First-principles data

* K$_2$NbBrCl$_6$ in P1: r2SCAN+rVV10 mean electron mass 5.20 m_e
* SnTaS$_3$ in Pnma: r2SCAN+rVV10 electrons per atom (filled shells, Sn 5s) 1.8, band centre from the Fermi level (filled shells, Sn 5s) -5.97 eV, electrons per atom (filled shells, Sn 5p) 1.7, electrons per atom (filled shells, Ta 5d) 3.7, electrons per atom (filled shells, S 3p) 4.5, band centre from the Fermi level (filled shells, S 3p) -3.89 eV
* PdZnInGa in I4mm: r2SCAN electrons per atom (filled shells, Pd 4d) 9.4, band centre from the Fermi level (filled shells, Pd 4d) -3.53 eV, electrons per atom (filled shells, Zn 3d) 10, band centre from the Fermi level (filled shells, Zn 3d) -7.74 eV, electrons per atom (filled shells, In 5s) 1.2, band centre from the Fermi level (filled shells, In 5s) -5.59 eV
* CuPd$_2$Te$_6$ in P$\bar{3}$1m: r2SCAN+rVV10 states at Fermi level with spin-orbit coupling 0.55 per eV per atom